DFT results

Task: estimate the RPBE on rescaled r2SCAN geometries result for a phosphorus interstitial in W [#223] (most favorable position, P 5-fold coordinated by W, with respect to P in gaseous P2) (remark: not checked against measurements).
Answer: solution energy without ZPE correction 3.03 eV and solution energy E<sub>sol</sub> with r²SCAN ZPE 3.10 eV

Task: estimate the LAK ΔSCF on r2SCAN geometries result for a Ga atom (with a share of the trapped electrons; neighbours O at 1.93, 1.97 and 2.00 Å; nearest metal Ga at 3.08 Å; 2.16 Å from the defect) at interstitial H (charge -1; as a hydroxyl; nearest metals Ga at 2.2 Å, Ga at 2.3 Å, In at 2.7 Å, Ga at 3.3 Å and Ga at 3.6 Å) in amorphous indium gallium oxide with an atomic In:Ga ratio of 1:5 (remark: not checked against measurements; a learned potential made the glass; the structure isn't a minimum in HSE06; it may ionize in a larger cell; metals trap two of the electrons, and in HSE06 such forms are almost never as stable as charge +1; without the cell's charged background, about 0.2 eV higher per unit of positive charge).
Answer: Ga 2p core-level shift (CLS) from the mean Ga binding energy in the pristine film -1.42 eV

Task: estimate the HISS result for a vacant O site with SH introduced, near the interface of amorphous Al<sub>2</sub>O<sub>3</sub> on amorphous InGaZnO<sub>4</sub> (z = 0.6 Å into amorphous Al<sub>2</sub>O<sub>3</sub>, with z = 0 at interface 1) (remark: one site in one model; shallow levels aren't counted; the passivant doesn't stay bonded at the defect; the defect moves or rebonds away from this site; includes a wider rearrangement of the stack; a more oxidized form may be more stable; its depth differs with its charge).
Answer: stable charge state q at E<sub>F</sub> = E<sub>V</sub> (amorphous InGaZnO<sub>4</sub>) 5 e

Q: What does HISS give for Mo substituting for Al near the a-Al<sub>2</sub>O<sub>3</sub>/a-InGa<sub>3</sub>Zn<sub>2</sub>O<sub>8</sub> interface (0.0 Å into the amorphous InGa3Zn2O8 from interface 1, at a site bonded to 5 O, Fermi level at the VBM of amorphous InGa3Zn2O8, against bcc Mo and fcc Al) (remark: one site in one model; a hybrid's energy for a metal is a doubtful reference; not checked against measurements)?
A: The E<sub>f</sub> (q = +3) is -3.45 eV, the E<sub>f</sub> (q = +2) is -2.00 eV and the E<sub>f</sub> (q = +1) is 0.74 eV.